DFT (r2SCAN) predicts that cubic CoSi [P213] (B20 structure, in tension along [100], other stresses relaxed) has a ΔV/V_0 at 30% tensile strain of 16.3 %.
r2SCAN+rVV10 on rescaled r2SCAN geometries predicts that one He atom captured by the Co monovacancy in cubic CoSi2 [Fm-3m] (He next to 8 Si and 5 Co) (remark: not checked against measurements; a site further from the vacancy may bind it more) has a binding energy E_b between the vacancy and the He interstitial (zero-point vibrations omitted, positive if binding is favourable) of -0.04 eV and a zero-point-corrected vacancy binding energy E_bind of interstitial He (ZPE from r2SCAN, positive when binding is favorable) of -0.04 eV.